crystal  functional  remark  activation energy for diffusion along [4-510] (including any defect formation energy) [eV]
Nb diffusion along the Σ7 (21-30)[0001] symmetric tilt grain boundary in hcp Ru  RPBE  the same calculation in r2SCAN missed its lab check  3.89